Simulation summary

Calculations on NiAs-type MoN (space group P63/mmc) (+5.4% shear strain between [11-20] and [1-100]) with PBEsol yield a near-Fermi-level density of states (DOS, window half-width ≈ 0.2 eV) of 0.480 states/eV per atom, an average Fermi velocity of 6.753 10⁵ m/s, a total energy per atom referenced to zero strain of 17.27 meV atom⁻¹ and a shear stress τ of 10.64 GPa.